Computed values

r2SCAN+U predicts that MgMnO2 (R-3m, rhombohedral) (evaluated at temperature T = 600 K) has a median phonon MFP for thermal transport of 8.8 nm, a median speed of heat-carrying phonons of 4.2 km/s and a median phonon lifetime (heat-carrying modes) of 2.1 ps.